Simulation summary

Q: What does GGA-PBEsol give for Ga2CO [P3m1] (at 7.5 GPa)?
A: The mean atomic volume is 12 Å^3/atom.

Task: estimate the WC result for Ru3Ni [P-6m2].
Answer: D(E) averaged from about 0.2 eV below to about 0.2 eV above E_F 0.978 states/eV per atom and average electron speed at the Fermi level 4.175 10⁵ m/s